Within PBEsol ΔSCF on r2SCAN+rVV10 geometries, a surface P atom (bonded to 3 In, and to Si of the adsorbate; 0.3 Å below the adsorbate-free surface's top heavy atom) beside the adsorbed product of the step Si2Cl6 → SiCl3* + SiCl3* (SiCl3 = trichlorosilyl) on bare, unpassivated (110) InP (adsorbate coverage of 0.68 per nm²) (remark: its lab check passed, but had no case like this; the product may have lower forms) is found to have a core-level P 2p3/2 binding energy (from the vacuum level of the adsorbate-free surface, calibrated to one measured line) of 134.26 eV and a core-level P 2p3/2 binding-energy shift (relative to the substrate's own line) of 0.76 eV.

Within PBEsol ΔSCF on r2SCAN+rVV10 geometries, a P atom (bonded to 3 O and C) of intact adsorbed BuPO3H2 on clean Ru(0001) (adsorbate coverage of 0.63 per nm²) (remark: its lab check passed, but had no case like this) is found to have a core-level P 2p3/2 binding energy (from the Fermi level, calibrated to one measured line) of 133.53 eV.

A P atom (bonded to 3 H, and to Zr of the surface) of intact adsorbed PH3 on bare monoclinic ZrO2(-111) (coverage 0.75 per nm²) was studied in PBEsol ΔSCF on r2SCAN+rVV10 geometries (remark: its lab check passed, but had no case like this), where its core-level P 2p3/2 binding energy (from the vacuum level of the adsorbate-free surface, calibrated to one measured line) equals 136.45 eV.

Within HSE06 ΔSCF on r2SCAN+rVV10 geometries, a P atom (in Cl2P; bonded to 2 Cl, and to O of the surface) of reacted PCl3 (split into Cl2P (on Hf and O) and Cl (on Hf)) on clean (-111) face of HfO2 in the monoclinic phase (adsorbate coverage of 0.76 per nm²) (remark: its lab check passed, but had no case like this; other products may be lower) is found to have a core-level P 2p3/2 binding energy (from the vacuum level of the adsorbate-free surface, calibrated to one measured line) of 138.88 eV.